First-principles data

At the r2SCAN + spin-orbit coupling level, valence-band holes in CdZn4Se4S (Imm2, no. 44) shows a Seebeck coefficient at 600 K (doping 1e+18 per cm³) of 613 μV/K, a Seebeck coefficient at 600 K (doping 1e+19 per cm³) of 416 μV/K, a Seebeck coefficient at 600 K (doping 1e+20 per cm³) of 230 μV/K and a Seebeck coefficient at 600 K (doping 1e+21 per cm³) of 95 μV/K.

At the HSE06 + spin-orbit coupling level, valence-band holes in Ag6Te2Se (C2/m, no. 12) shows a Seebeck coefficient at 900 K (doping 1e+18 per cm³) of -42 μV/K, a Seebeck coefficient at 900 K (doping 1e+19 per cm³) of 22 μV/K, a Seebeck coefficient at 900 K (doping 1e+20 per cm³) of 182 μV/K and a Seebeck coefficient at 900 K (doping 1e+21 per cm³) of 87 μV/K.